Simulation summary

Task: estimate the r²SCAN result for the Va_C⁰ defect (site 1 of 3) in Ti5Nb3C4 [Cm, monoclinic] (24-atom host supercell, chemical potentials taken from the elemental phases).
Answer: E_form 2.86 eV

Task: estimate the GGA-PBEsol result for the Va_Si⁰ defect (site 1 of 7) in ordered Ge1.25Si1.75C [P1, triclinic] (32-atom host supercell, chemical potentials taken from the elemental phases) (remark: doubtful: a label or description may not fit the structure that was computed).
Answer: E_form -0.14 eV

Q: What does r2SCAN+rVV10 give for the Ge_Te⁰ defect (site 1 of 5) in Ge3Sb2SeTe5 [Cm, monoclinic] (33-atom host supercell, chemical potentials taken from the elemental phases)?
A: The E_form is 0.96 eV.

Task: estimate the PET-OMat-S (machine-learned potential) result for the Va_Co⁰ defect in CoGa5 [I4/mcm, tetragonal] (24-atom host supercell, Co-rich regime).
Answer: E_form 1.62 eV

Task: estimate the r2SCAN+rVV10 result for the Hf_Fe⁰ defect in Hf2FeCu [Fm-3m, cubic] (32-atom host supercell, chemical potentials taken from the elemental phases) (remark: doubtful: it includes the strain energy of another functional's geometry).
Answer: E_form 1.97 eV

Task: estimate the MS0 result for the Va_Nb⁰ defect in Nb2PtGa3 [P6_3/mmc, hexagonal] (36-atom host supercell, chemical potentials taken from the elemental phases) (remark: doubtful: it includes the strain energy of another functional's geometry).
Answer: E_form 3.01 eV

Task: estimate the rVV10 result for a neutral Te vacancy (3-fold site) in Sn2Te3 [R-3m] (35-atom cell, Sn-rich).
Answer: E_form 0.38 eV

Task: estimate the GGA-PBEsol result for the Al_In⁰ defect in LaInAl [P-6m2, hexagonal] (36-atom host supercell, chemical potentials taken from the elemental phases) (remark: doubtful: the cell's symmetry or starting geometry may have kept it from a lower structure).
Answer: E_form 0.13 eV